crystal & space group & system & theory & theoretical widest gap in the density of states around E_F [eV] & theoretical energy gap between occupied and unoccupied states [eV] & measured \\
\hline
GaBP2 & Pmc2_1, no. 26 & - & HSE06 & 0.939 & 0.939 & - \\
ordered InSe0.75S0.25 & Pm, no. 6 & point defect V_Se[0] (site 1 of 3), supercell size: 32 atoms & r²SCAN+D3(BJ) & 0.908 & 0.908 & - \\
ordered CdSiP1.5As0.5 & C2, no. 5 & point defect Sn_Si, Sn doping level: 25% & HSE06 & 1.881 & 1.881 & - \\
Zn2SiO4-V & - & - & LDA & 2.512 & 2.512 & Zn2SiO4 (willemite, R-3): band gap 5.4 eV \\